Simulation summary

Crystal, Space group, Case, Theory, Remark, Result
cubic intermetallic WMnFeAl, No. 216, -, SCAN, -, density of states within about 0.2 eV of the Fermi energy 0.107 states/eV per atom
WRuIr2, I-4m2, -, DFT (PBEsol), -, incompressibility 368 GPa
tetragonal calcium platinum hydride (Ca2PtH4), No. 139, -, LAK, -, ΔHf -0.75 eV per atom
trigonal Cd5HgSe4Te2, No. 156, +1.5% uniaxial deformation along [11-20], r2SCAN+rVV10+SOC, -, calculated energy gap 0.00 eV
tetragonal AgIn3Sb2Te2, No. 115, -, SevenNet-0 (machine-learned potential), -, lowest zone-center optical phonon frequency (negative if imaginary) 30.11 cm-1
tetragonal Al3InP2Sb2, No. 115, -, DFT-LDA, -, ΔHf -0.25 eV per atom
SnTi2CGe2, I-4m2, -, DFT (PBEsol), -, cell volume per atom 20.4 Å³/atom
triclinic Cd3Hg2MgSe2Te4, No. 1, -, DFT (PBEsol), doubtful: it relaxed to a cell whose proportions differ from the given one's by over 8%, ΔHf -0.43 eV per atom
orthorhombic CsFH2K2, No. 71, -, DFT (PBEsol), -, average ε∞ 2.646; mean long-wavelength refractive index 1.627
KO2Cl, Cmcm, -, r2SCAN meta-GGA, -, ΔHf -0.77 eV per atom
hexagonal lithium calcium phosphide (LiCaP), No. 187, -, DFT (PBEsol), -, cell volume per atom 19.3 Å³/atom
tetragonal lanthanum nickel germanide (LaNiGe), No. 129, -, PET-OMat-S (machine-learned potential), without LO-TO splitting, highest Γ-point phonon frequency 196 cm-1
tetragonal beryllium indium aluminum selenide (BeInAlSe4), No. 82, -, r2SCAN meta-GGA, without LO-TO splitting, highest Γ-point phonon frequency 473 cm-1
monoclinic Cd3SSe3TeZn2, No. 8, "uniaxial [010] strain of +2%, laterally clamped", DFT (PBEsol), -, E_strained − E_unstrained 2.621 meV per atom; applied uniaxial stress (σ > 0 for tension) 1.596 GPa
tetragonal ordered CaSe0.8Te0.2, No. 87, -, r2SCAN+D3(BJ), doubtful: it includes the strain energy of another functional's geometry, ΔHf -2.26 eV per atom
hexagonal lanthanum cadmium copper silicide (La2CdCuSi2), No. 187, -, HSEsol+SOC, -, density of states within about 0.2 eV of the Fermi energy 0.547 states/eV per atom